1. orthorhombic Ti4N3 (#65): DFT-PBEsol lowest optical phonon at the zone centre (negative if imaginary) 231.2 cm⁻¹, electron-phonon coupling constant λ 0.406, electrons' mean free path at 300 K 5.065 nm